1. Ni4TiSc (F-43m, #216): DFT-r2SCAN Fermi-level density of states 0.84 per eV per atom
2. Ga4Mn3 (C2/m, #12): DFT-r2SCAN Fermi-level density of states 0.48 per eV per atom